Computed values

## diamond cubic Si (space group Fd-3m), interstitial Os, charge -1, spin 1/2, about D2d symmetry, nucleus: Os with 10 Si at 2.46 to 2.71 Å, part of the defect and with the most spin
DD-PBE0 on HSE06 geometries results
remark: transition-metal guests' couplings missed their lab check; much of the isotropic part may be the PAW potential's error; the PAW potential made test molecules' isotropic parts too large; the orbital term is left out, and may be large; the isotropic part lacks core polarization
¹⁸⁹Os HFC constant a_iso: -95.8 MHz

## monoclinic IGZO (space group P2/m), Os on the Ga site, Ga and Zn ordered in rows, charge +2, spin 1/2, about Cs symmetry, nucleus: Os with 5 O at 1.82 to 2.06 Å, part of the defect and with the most spin
HSE06 hybrid DFT results
remark: transition-metal guests' couplings missed their lab check; much of the isotropic part may be the PAW potential's error; the PAW potential made test molecules' isotropic parts too large; the orbital term is left out, and may be large; the isotropic part lacks core polarization; in a test radical the isotropic part was over 25% off the all-electron value
¹⁸⁹Os HFC constant a_iso: -333 MHz